Simulation summary

We ran DFT-r2SCAN on orthorhombic ordered In0.6Al0.4P0.8Sb0.2 (Imm2) (at the lattice parameters of In3Al2As4Sb) and found that its mean nearest-neighbour distance is 2.564 Å and its mean distance between the phosphorus site and the 4 closest atoms is 2.577 Å.
We ran DFT-PBEsol on orthorhombic Pb2Ge3C (Imm2) (at the lattice parameters of Sn2Ge3C) and found that its mean nearest-neighbour distance is 2.217 Å and its mean distance between the lead site and the 4 closest atoms is 2.667 Å.
When rhombohedral Al5P3BiSb (R3m) (under +3.6% shear between [1-100] and [0001]) is calculated with DFT-r2SCAN, the mean nearest-neighbour distance is 2.453 Å, the shortest bond length from Bi to its first coordination sphere is 2.621 Å and the maximum distance from Bi to its first-shell neighbors is 2.726 Å.
When tetragonal TaTe4 (P4/mcc) (under +2.25% shear between [110] and [001]) is calculated with DFT-r2SCAN, the mean nearest-neighbour distance is 2.885 Å, the shortest bond length from Ta to its first coordination sphere is 2.885 Å and the maximum distance from Ta to its first-shell neighbors is 2.897 Å.
When Tl2MoO2S2 (C2/c) (on the lattice of K2MoO2S2) is calculated with DFT-HSE06, the mean nearest-neighbour distance is 2.184 Å and the mean distance between the thallium site and the 3 closest atoms is 2.879 Å.
When monoclinic SbP5 (Cm) (at the lattice parameters of AsP5) is calculated with r2SCAN+D3(BJ), the mean nearest-neighbour distance is 2.267 Å and the mean distance between the antimony site and the 3 closest atoms is 2.533 Å.
When hexagonal WC (under +2.25% shear between [0001] and [11-20]) is calculated with DFT-r2SCAN, the mean nearest-neighbour distance is 2.179 Å, the shortest bond length from W to its first coordination sphere is 2.179 Å and the maximum distance from W to its first-shell neighbors is 2.221 Å.
When Ag2AuIn (P4/mmm) (on the lattice of Pd2AuIn) is calculated with DFT-PBEsol, the mean nearest-neighbour distance is 2.815 Å and the mean distance between the silver site and the 12 closest atoms is 2.845 Å.